DFT results

Task: estimate the r2SCAN+U result for the (111̄) monoclinic double perovskite Sr₂CrSbO₆ surface (#12).
Answer: surface formation energy 1.40 J m-2